{"compound": "Pd5Al6", "space_group": "C2/m", "system": "neutral Pd-on-Al antisite (13-fold site), 33-atom cell", "method": "HISS", "density of states within about 0.4 eV of the Fermi level [states/eV per atom]": 0.277}
{"compound": "MgPtIn4", "space_group": "I4/mcm", "method": "r²SCAN+rVV10", "density of states within about 0.4 eV of the Fermi level [states/eV per atom]": 0.360}
{"compound": "Y2MnCuC", "space_group": "P4/mmm", "system": "neutral missing Cu atom, 30-atom cell", "method": "DFT (PBEsol)", "remark": "not the ground state", "density of states within about 0.4 eV of the Fermi level [states/eV per atom]": 0.850, "spin polarisation near the Fermi level [%]": -42.79, "net spin moment of the cell [μB]": 8.704, "largest spin moment on one atom [μB]": 1.528}
{"compound": "CuIn6Bi", "space_group": "P4/mmm", "method": "hybrid DFT (HSE06)", "density of states within about 0.4 eV of the Fermi level [states/eV per atom]": 0.370}